Within r²SCAN+D3(BJ), Ca2TlTaO6 (P4/mmm) is found to have a calculated band gap of 0.22 eV.